Q: What does TM give for an In-on-Ge substitution (InGe) (site 1 of 2) in LaGe2TaO8 (space group I-4) (sublattice concentration 1/4) (remark: doubtful: it includes the strain energy of another functional's geometry)?
A: The substitution energy E_sub is 1.7 eV.

Task: estimate the vdW-DF2 result for the MgSc2Se (11-20) surface (space group R-3m) (film thickness 9.0 Å) (remark: doubtful: it includes the strain energy of another functional's geometry).
Answer: specific surface energy 0.8 J/m^2

Task: estimate the hybrid DFT (HSE06) result for a slab cut parallel to the (11-20) plane of HgSnBi2 (roughly 9 Å in thickness, a {110} face of the cubic parent, outermost mercury substituted with cadmium).
Answer: WF 4.3 eV

Task: estimate the DFT-PBEsol result for a neutral O interstitial (O_i) in PbPoMnO6 (space group P312) (vs. pure elements, 27 atoms/cell) (remark: doubtful: it relaxed to a cell whose proportions differ from the given one's by over 8%).
Answer: formation enthalpy 2.1 eV